Computed values

Q: What does DFT (LDA) give for a (10$\bar{1}$0)-oriented B$_{6}$N$_{3}$AsP$_{2}$ surface (P31m) (t$_{film}$ = 8.7 Å)?
A: The specific surface energy is 0.0 J m⁻².

Task: estimate the HSE06@PBE result for a (010)-oriented cotunnite-type calcium hydride surface (t$_{film}$ = 8.8 Å).
Answer: theoretical energy gap 4.2 eV

Task: estimate the RPBE result for rock-salt titanium nitride (remark: doubtful: it includes the strain energy of another functional's geometry).
Answer: E$_{f}$ -1.5 eV per atom
As measured, TiN (Fm-3m) has a formation enthalpy of -338 kJ/mol (cubic, 298 K).

Q: What does DFT-PBEsol give for Ge$_{5}$Si$_{9}$ (Imm2)?
A: The length of lattice vector a is 3.902 angstrom, the unit-cell parameter b is 3.903 angstrom and the unit cell dimension c is 38.50 angstrom.